First-principles data

compound, space group, system, theory, result
Ru5Rh7, R-3m, -, DFT-r2SCAN, shear modulus 175 GPa; Young's modulus 441 GPa
BiSi3Te6, C2/m, -, r2SCAN+rVV10, bulk modulus 19 GPa
Mn2GaC MAX phase, P63/mmc, -, DFT-r2SCAN, volume 11.3 Å³ per atom
AgBiCu23As7S32, "Cm, monoclinic", -, r2SCANh, density 4.67 g/cm³; energy above competing phases 17 meV/atom
ScRe3Al8(10-10), "P6/mmm, hexagonal", -, DFT-r2SCAN, surface energy 1.42 J/m²
Ni9Al2O12, C2/m, -, r2SCAN+U, energy of formation -1.66 eV per atom
NaTa2Si4N8(010), "Pnnm, orthorhombic", -, DFT-r2SCAN, work function 1.97 eV
Sr5Nb2O10, "P21, monoclinic", -, r2SCAN+rVV10, energy of formation -3.17 eV per atom
Bi2Mn(TeO6)(SeO4)2, "P-31c, trigonal", -, r2SCAN+rVV10, volume 14.1 Å³ per atom
Sc2ZrRe3Os2, R-3m, (10-11) surface, DFT-r2SCAN, surface energy 2.49 J/m²
LiMn2Si2Te6, "R-3, rhombohedral", -, DFT-r2SCAN, density 4.97 g/cm³; energy above competing phases 3 meV/atom; cohesive energy 3.26 eV/atom; states at Fermi level 0.28 per eV per atom
CaHf2GeO7, "Cmcm, orthorhombic", -, DFT-r2SCAN, volume 11.3 Å³ per atom
Mn4Ir7Ge6(211), "Im-3m, cubic", -, RPBE, adsorption energy of H by RPBE -0.54 eV; adsorption energy of OH by RPBE -0.34 eV; adsorption energy of H less that of OH by RPBE -0.20 eV
NaLiRh5Au5In20, "Cm, monoclinic", -, DFT-r2SCAN, energy of formation -0.36 eV per atom
Ti3Co4Be7Si(111), "Fm-3m, cubic", NSP calculation, DFT-r2SCAN, surface energy 2.72 J/m²
GaSi2As, "R3m, rhombohedral", -, r2SCAN+rVV10, volume 21.2 Å³ per atom